Formula & Space group & System & Functional & Theoretical electronic band gap [eV] \\
\hline
hexagonal SnSiO₄ & P6₃mc & at the lattice parameters of GeSiO₄ & PBE & 4.27 \\